We ran DD-PBE0 on HSE06 geometries on the C–Si complex (C(O)–Si(Hf)) in ferroelectric orthorhombic hafnium dioxide (charge +1, spin 1/2, on the O site with 4 Hf at a mean 2.18 Å, about C1 symmetry, nucleus: Hf with 7 O at 2.03 to 2.27 Å, 3.47 Å from the atom with the most spin) (remark: the electron may be partly the host's own) and found that its net unpaired spin inside the atomic Voronoi polyhedron is 0.010 electrons.